Calculated properties

When a (11$\bar{2}$0)-cut slab of Mg-Sc-Ir-Ga compound MgScIr$_2$Ga$_2$ (about 9 Å thick, with Ge for the outermost Ga) is calculated with HSE06 hybrid DFT, the theoretical band gap E$_g$ is 0.0 eV.

When an Ir dopant on a Co site (next to 10 Co and 2 Hf) in Hf-Co compound HfCo$_8$ in I4/mmm (1 in 24) is calculated with BEEF-vdW, the density of electronic states g(E) within roughly 0.4 eV on either side of the Fermi level is 1.065 states/eV per atom, the spin polarisation in the vicinity of the Fermi level is -62.80 %, the total spin moment m$_s$ of the cell is 32.59 μB and the max. atomic spin moment m$_s$ is 1.521 μB.

When CuI$_2$Cl in P2$_1$/m is calculated with DFT (PBEsol) (remark: doubtful), the m$_e$* is 1.90 mₑ.

We ran DFT (PBEsol) on a neutral Zr-on-Mg antisite defect in Mg-Zr-Ga compound MgZrGa$_2$ in P4/mmm (32-atom cell) and found that its density of electronic states g(E) within roughly 0.4 eV on either side of the Fermi level is 0.384 states/eV per atom.